Simulation summary

Crystal  Symmetry  Theory  Energy separation between the two highest valence bands [eV]
tellurium (Te)  R-3  r2SCAN+rVV10  0.00
KZnAsCl6  P312  r2SCAN+rVV10  0.70
Tl2UO2(TeO3)2  P21/c  r2SCAN+rVV10  0.00
KLaSiS4  P21/m  r2SCAN+rVV10  0.16
strontium tin sulfide Sr2SnS3  Immm  r2SCAN+rVV10  1.58
Ca3TaAs3O  Pnma  DFT-r2SCAN  0.00
Cs2K2HgBi2  R-3m  r2SCAN+rVV10  0.25
PrSeF  P4/nmm  DFT-r2SCAN  0.00
cubic potassium hexafluoroaluminate  -  DFT-r2SCAN  0.00
TiSi2O6  C2/c  DFT-r2SCAN  0.09
sodium copper thorium selenide Na2Cu2ThSe4  C2/m  DFT-r2SCAN  0.40
potassium barium cadmium phosphide K2BaCdP2  Pmc21  r2SCAN+rVV10  0.09
C15H8OCl4  P1  r2SCAN+rVV10  0.43
scandium titanium oxide Sc2TiO5  Pnma  DFT-r2SCAN  0.00
TmSeF  Pnma  DFT-r2SCAN  0.36
Ca3GeBr8  R-3m  r2SCAN+rVV10  0.92